Computed values

The ligand transfer F* + SiCl2(CH3)2 → Cl* + SiFCl(CH3)2, which hands Cl to a top Si atom (originally bonded to 3 O and 1 F) on α-cristobalite SiO2(101) with 4.9 F per nm² (1.63 nm² cell) was studied in HSE06-D3(BJ)//r2SCAN+rVV10 (remark: not checked against measurements), where its adsorption energy of the unreacted molecule (negative = exothermic) equals -0.45 eV, its reaction energy from the separated reactants to the separated products equals 0.05 eV, its energy change from the separated reactants to the products as adsorbed, desorption not included equals -0.30 eV and its E_des(product) equals 0.35 eV. The reaction Si-H* + ZrCl4 → Si-ZrCl3* + HCl (ligand exchange on a hydrogen-ended surface) on Si0.5Ge0.5(100)-(2×1) slab whose dimer atoms each carry one H (periodic surface cell, 1.22 nm²) was studied in r2SCAN+rVV10 (remark: not checked against measurements; one random arrangement of the alloy), where its precursor-state adsorption energy before reaction (negative = bound) equals -0.51 eV, its reaction energy from separated reactants to separated products equals 1.35 eV, its E_rxn with the gaseous product still adsorbed, relative to the separated reactants equals 0.93 eV and its energy required to desorb the gaseous product equals 0.43 eV. The reaction AsH3(g) → AsH2* + H* (dissociative adsorption) at the two atoms of one dimer (bare Si and bare Si) on clean Si(001)-2×1, strained by −1.5% in its plane (2.29 nm² cell) was studied in RPBE//r2SCAN+rVV10 (remark: not checked against measurements), where its precursor-state adsorption energy before reaction (negative = bound) equals -0.41 eV and its energy of reaction, from isolated reactants to product equals -1.82 eV. The reaction SiHCl3(g) → SiHCl2* + Cl* (dissociative adsorption) at the two atoms of one dimer (bare Ge and bare Ge) on strained Si0.75Ge0.25(001)-(2×1):H, lattice-matched in plane to Si (−1.0%), with the reaction site excluded from the H coverage (periodic surface cell, 2.36 nm²) was studied in rev-vdW-DF2//r2SCAN+rVV10 (remark: not checked against measurements; one random arrangement of the alloy), where its precursor-state adsorption energy before reaction (negative = bound) equals -0.39 eV and its energy of reaction, from isolated reactants to product equals -1.44 eV. Within rev-vdW-DF2//r2SCAN+rVV10, the etch step (*N)2SiF2 + CH3F(g) → (*N)SiF3 + *N(CH3) (CH3F breaking the Si-N back bond; once the site has reacted with 1 HF) on Si3N4 (amorphous, surface F: 4.3 nm⁻², surface NH: 4.3 nm⁻²) (1.16 nm² slab cell, reaction at the Si with starting bonds of 1.58 and 1.58 Å to F and 1.72 and 1.74 Å to N, of which the 1.72 Å one is cleaved) (remark: not checked against measurements; one patch of a glass that a learned potential made; one site of one small amorphous model; the surface is metastable, as it has a lower form) is found to have an adsorption energy of the pre-reaction complex (negative if exothermic) of -0.36 eV and a reaction energy E_rxn of product formation at the best site located, referenced to infinitely separated reactants of -1.19 eV. The etch step CH2F2(g) → CH2F (on 1 Hf and 1 O) + F (on 1 Hf) (CH2F2 breaking its C-F bond) on clean surface of amorphous HfO2 (1.19 nm^2 surface supercell) was studied in ωB97M-V//r2SCAN+rVV10 (remark: not checked against measurements; one patch of a glass that a learned potential made), where its adsorption energy of the unreacted molecule (negative = exothermic) equals -0.98 eV and its reaction energy referenced to the separated reactants equals -3.10 eV. Within RPBE//r2SCAN+rVV10, the etch step COF2(g) → COF (on 1 Ga and 1 O) + F (on 2 Zn) (COF2 breaking its C-F bond) on unpassivated surface of amorphous InGaZnO4 (supercell cross-section 1.16 nm²) (remark: not checked against measurements; one patch of a glass that a learned potential made; the path starts from an adduct) is found to have an adsorption energy of the pre-reaction complex (negative if exothermic) of 0.24 eV. The reaction O-H* + MoO2Cl2 → O-MoO2Cl* + HCl (first ligand exchange) on hydroxylated monoclinic ZrO2(001) with 7.5 bridging OH/nm² (periodic surface cell, 1.07 nm²) was studied in rev-vdW-DF2//r2SCAN+rVV10 (remark: not checked against measurements), where its precursor-state adsorption energy before reaction (negative = bound) equals -1.66 eV, its reaction energy from separated reactants to separated products equals -1.13 eV, its E_rxn with the gaseous product still adsorbed, relative to the separated reactants equals -1.36 eV and its energy required to desorb the gaseous product equals 0.23 eV. Within rev-vdW-DF2//r2SCAN+rVV10, the reaction PH3(g) + H* → PH2* + H2(g) (exchange with a surface group; the two bonds swap partners) at a surface Ge atom on H-covered Ge(110) (1.36 nm² cell) (remark: not checked against measurements) is found to have a precursor-state adsorption energy before reaction (negative = bound) of -0.15 eV, a reaction energy from separated reactants to separated products of -0.33 eV, an E_rxn with the gaseous product still adsorbed, relative to the separated reactants of -0.37 eV and an energy required to desorb the gaseous product of 0.04 eV. The reaction SiCl2(g) + H* → SiHCl2* (insertion in a surface bond) at a surface C atom on H-terminated 4H-SiC(000-1) (periodic surface cell, 0.98 nm²) was studied in HSE06-D3(BJ)//r2SCAN+rVV10 (remark: not checked against measurements), where its precursor-state adsorption energy before reaction (negative = bound) equals -0.53 eV and its energy of reaction, from isolated reactants to product equals -2.25 eV. The etch step *Ga + *NH2 + HF(g) → *Ga-F + NH3(g) (HF turning NH2 into NH3; once the site has reacted with 2 HF) on adsorbate-free GaN(10-10) (supercell cross-section 0.99 nm²) was studied in rev-vdW-DF2//r2SCAN+rVV10 (remark: not checked against measurements), where its adsorption energy of the pre-reaction complex (negative if exothermic) equals -0.84 eV, its reaction energy from separated reactants to separated products equals 1.66 eV, its rxn energy (sep. reactants → sep. products, best site found) equals 0.01 eV and its energy of reaction from infinitely separated reactants to surface-bound products prior to desorption equals -0.07 eV. Within HSE06-D3(BJ)//r2SCAN+rVV10, the reaction O-H* + ZnEt2 → O-ZnEt* + C2H6 (first ligand exchange) on α-Al2O3(0001), hydroxylated, 15.3 bridging OH groups/nm² (periodic surface cell, 1.37 nm²) (remark: not checked against measurements) is found to have a precursor-state adsorption energy before reaction (negative = bound) of -1.01 eV, a reaction energy from separated reactants to separated products of -1.68 eV, an E_rxn with the gaseous product still adsorbed, relative to the separated reactants of -2.02 eV and an energy required to desorb the gaseous product of 0.34 eV.